Computed values

Within r2SCAN+rVV10, Ba2In2Bi2As (C2/m) is found to have a calculated band gap in the presence of spin-orbit coupling of 0.00 eV.

Within r2SCAN, Sc4PtGaO (Cmcm) is found to have a calculated band gap in the presence of spin-orbit coupling of 0.00 eV.